Simulation summary

Compound & Symmetry & Method & Result \\
\hline
LiAsSe2 & Cc & DFT (r2SCAN) & enthalpy of formation -0.64 eV atom⁻¹ \\
RbKAsP2 & Fmmm & hybrid DFT (HSE06) & computed energy band gap 1.07 eV \\
orthorhombic SrIn4PbTe2 & Cmcm & r²SCAN+rVV10 & magnetization M 0.00 μB per atom \\
cubic Ca2AuIn & Fm-3m & DFT (r2SCAN) & width of the spectral range with hyperbolic behavior 0.00 eV; chroma C* 11; lightness L* 79; red–green coordinate a* 2; yellowness (b*) 11; plasma energy (minimum over polarisation directions) 6.51 eV \\
rhombohedral Y2Si2O(P2O7)3 & R-3c & DFT (r2SCAN) & magnetization M 0.00 μB per atom \\
tetragonal Cu2GaTe2I & I-4m2 & hybrid DFT (HSE06) & computed minimum direct band gap 1.11 eV \\
hexagonal NaHoGa4 & P-6m2 & DFT-PBEsol & PBEsol orientation-averaged coefficient of linear thermal expansion α at 300 K in the full quasiharmonic approximation 19.9 10⁻⁶/K \\
trigonal PtTeSe & P-3m1 & r²SCAN+D4 & magnetization M 0.00 μB per atom \\
orthorhombic TlCu2TaS4 & Ama2 & r²SCAN+rVV10 & effective hole mass m_h* along the direction of largest mass 4.56 m_0; splitting between the top two valence bands at the VBM 0.57 eV; closest approach in energy of the next band to the lowest conduction band in the vicinity of the CBM 0.04 eV; minimum energy spacing between the highest and second-highest valence bands near the band edge 0.09 eV \\
wurtzite zinc sulfide & P6_3mc & r²SCAN+rVV10 & magnetization M 0.00 μB per atom \\
sulvanite copper niobium selenide & P-43m & r²SCAN+rVV10 & magnetization M 0.00 μB per atom \\
hexagonal K4LiTa3O10 & P6_3mc & DFT (r2SCAN) & magnetization M 0.00 μB per atom \\